First-principles data

crystal & symmetry & theory & result \\
\hline
Ba(AsF$_{3}$)(AsF$_{6}$)$_{2}$ & No. 19 & r2SCAN meta-GGA & occupation n_5p per Ba atom 6.0; VBM-referenced center of mass of the occupied Ba 5p partial DOS -9.36 eV; occupation n_4s per As atom 0.9; VBM-referenced center of mass of the occupied As 4s partial DOS -7.28 eV; occupation n_4p per As atom 1.0; VBM-referenced center of mass of the occupied As 4p partial DOS -4.57 eV \\
La3IrPd & P-1 & r2SCAN meta-GGA & occupation n_5d per La atom 2.1; centre of gravity of the occupied La 5d states with respect to the Fermi energy -1.99 eV; occupation n_4f per La atom 0.2; centre of gravity of the occupied La 4f states with respect to the Fermi energy -2.12 eV; occupation n_5d per Ir atom 7.9; centre of gravity of the occupied Ir 5d states with respect to the Fermi energy -2.73 eV \\
FrOsF$_{6}$ & No. 166 & r2SCAN meta-GGA & occupation n_5d per Os atom 5.0; VBM-referenced center of mass of the occupied Os 5d partial DOS -4.25 eV; occupation n_2p per F atom 5.5; VBM-referenced center of mass of the occupied F 2p partial DOS -3.84 eV \\
Hf$_{3}$Mn$_{2}$Zn & No. 123 & r2SCAN meta-GGA & occupation n_5d per Hf atom 3.3; centre of gravity of the occupied Hf 5d states with respect to the Fermi energy -2.05 eV; occupation n_3d per Mn atom 5.7; centre of gravity of the occupied Mn 3d states with respect to the Fermi energy -2.26 eV; occupation n_3d per Zn atom 9.9; centre of gravity of the occupied Zn 3d states with respect to the Fermi energy -7.41 eV \\